Q: What does PBEsol give for the (111) surface of fluorite-type CoSi2 [Fm-3m] (12.3 Å film)?
A: The γ_surf is 1.72 J/m2.